Calculated properties

r2SCAN meta-GGA run on low-density a-InGaZnO4 model with ρ = 4.75 g·cm⁻³, In atom (bonded to 5 O; 3.73 Å from the defect) at interstitial H (charge -1; as H on metal; nearest metals Ga at 1.5 Å, In at 3.0 Å, Ga at 3.2 Å, Ga at 3.4 Å and Ga at 3.5 Å) (remark: such values missed their lab check, which had only other elements; a learned potential made the glass; usually not the lowest form at this charge) finished: ¹¹⁵In NMR quadrupolar coupling parameter C_Q = 243 MHz, η (EFG) = 0.79
HSE06 on r2SCAN geometries run on amorphous InGaZnO_x (In/Ga/Zn molar ratio 3/1/2), In atom (bonded to 6 O; 3.38 Å from the defect) at interstitial H (charge +1; as a hydroxyl; nearest metals In at 2.6 Å, In at 2.7 Å, In at 2.8 Å, Ga at 2.8 Å and In at 2.9 Å) (remark: such values missed their lab check, which had only other elements; a learned potential made the glass) finished: ¹¹⁵In NMR quadrupolar coupling parameter C_Q = -275 MHz
LAK on r2SCAN geometries run on amorphous InGaZnO_x (In/Ga/Zn molar ratio 2/1/1), In atom (bonded to 6 O; 2.61 Å from the defect) at interstitial H (charge +1; as a hydroxyl; nearest metals Zn at 2.2 Å, Ga at 2.4 Å, Zn at 2.4 Å, In at 2.6 Å and In at 2.8 Å) (remark: such values missed their lab check, which had only other elements; a learned potential made the glass) finished: ¹¹⁵In NMR quadrupolar coupling parameter C_Q = 95 MHz
HSE06 on r2SCAN geometries run on amorphous In2O3, In atom (bonded to 6 O; to 5 O without the defect; 3.10 Å from the defect) at interstitial H (charge -1; as H on metal; nearest metals In at 1.7 Å, In at 2.0 Å, In at 3.0 Å, In at 3.1 Å and In at 3.1 Å) (remark: such values missed their lab check, which had only other elements; a learned potential made the glass; usually not the lowest form at this charge; includes a lasting rearrangement of the glass) finished: ¹¹⁵In NMR quadrupolar coupling parameter C_Q = 367 MHz
LAK on r2SCAN geometries run on amorphous In-Ga-Zn oxide (In:Ga:Zn = 5:1:3), In atom (bonded to 5 O; to 6 O without the defect; 2.66 Å from the defect) at an O vacancy (charge 0; the missing O was bonded to 3 In and 1 Zn; nearest metals In at 1.7 Å, In at 1.8 Å, In at 2.7 Å, Zn at 2.7 Å and In at 3.6 Å) (remark: such values missed their lab check, which had only other elements; a learned potential made the glass; the sign means little, as η is near 1) finished: ¹¹⁵In NMR quadrupolar coupling parameter C_Q = -177 MHz
r2SCAN meta-GGA run on amorphous InGaZnO_x (In/Ga/Zn molar ratio 4/2/3), In atom (bonded to 5 O and 1 H; to 6 O without the defect; 2.05 Å from the defect) at an O vacancy holding two H (charge +2; as one H on metal and a hydroxyl; the missing O was bonded to 3 In; nearest metals In at 2.0 Å, In at 2.2 Å, In at 2.2 Å, Ga at 3.0 Å and Zn at 3.1 Å) (remark: such values missed their lab check, which had only other elements; a learned potential made the glass) finished: ¹¹⁵In NMR quadrupolar coupling parameter C_Q = -296 MHz, η (EFG) = 0.43